Computed values

r²SCAN run on (1 0 0) GaIrZr₄ surface (I422), 9.9 Å thick finished: work function = 3.27 eV
r²SCAN run on (1 0 1) Cu₂P surface (P4/nmm), 12.2 Å thick finished: work function = 4.56 eV
HSEsol+SOC run on (1 1 0) InNiPdY surface (F-43m), 4.6 Å thick finished: work function = 3.18 eV
r²SCAN run on (11-20) InOSc surface (R-3m), 10.3 Å thick finished: work function = 3.01 eV
rev-vdW-DF2 run on (1 1 0) GeLaRh surface (I4₁md), 4.6 Å thick finished: work function = 3.18 eV
r²SCAN run on (10-10) CoNb₂Ni₃ surface (P6₃/mmc), 4.1 Å thick (remark: doubtful) finished: work function = 4.04 eV
r²SCAN run on (11-20) BiHfSbZr surface (P-3m1), 10.3 Å thick finished: work function = 3.97 eV
HSE06 run on (1 0 0) CaNiRuSi₂ surface (I-4m2), 7.9 Å thick finished: work function = 4.14 eV